Simulation summary

- Li2MgC2O6 (P-1): PBEsol (remark: doubtful) electron band mass 1.83 m_e
- SnSi2HfO8 (#47): PBEsol electron band mass 0.46 m_e
- orthorhombic GeS, two-dimensional crystal, 4-layer: GLLB-SC (remark: doubtful) electron band mass 0.53 m_e
- TiPt2S2Se4 (#8): GLLB-SC (remark: doubtful) electron band mass 0.94 m_e
- MoW2O9 (Cmmm): r2SCAN+rVV10 (remark: doubtful) electron band mass 0.26 m_e
- ScGeBiTe4 (#160): LDA electron band mass 0.45 m_e
- cubic antiperovskite Ca3NBi: PBEsol electron band mass 0.13 m_e
- Ca2ZrTiO6 (I4/m): LDA (remark: doubtful) electron band mass 0.90 m_e
- WAsBr (#186): optB88-vdW electron band mass 0.50 m_e
- Ba2SnPbZr4O12 (#38): r2SCAN (remark: doubtful) electron band mass 1.11 m_e
- ordered KCl0.6Br0.4 (#12): PBE electron band mass 0.42 m_e
- GeSb2S2Te2 (#160): optB88-vdW (remark: doubtful: the k-points may have missed a band edge, or a crossing of bands) electron band mass 0.16 m_e
- BN (#187), two-dimensional crystal, 4-layer: PBEsol electron band mass 0.53 m_e
- BaSr3F4Cl4 (#107): PBE electron band mass 0.60 m_e
- Bi2Te3 (#166), two-dimensional crystal, 1L: r2SCAN+rVV10 electron band mass 0.11 m_e
- MnP2GeSe6 (C2): rev-vdW-DF2 electron band mass 1.49 m_e